Calculated properties

| Crystal | System | Method | Remark | Quadrupole coupling C_Q of ⁶⁷Zn [MHz] |
|---|---|---|---|---|
| amorphous InGaZnO4 cooled from the melt at 270 K/ps | Zn atom (bonded to 4 O; 3.71 Å from the defect) at an O vacancy (charge 0; the missing O was bonded to 2 In and 1 Zn; nearest metals Zn at 1.7 Å, In at 1.8 Å, In at 2.3 Å, Ga at 3.2 Å and Ga at 3.2 Å) | LAK on r²SCAN geometries | such values missed their lab check; a learned potential made the glass | 24.7 |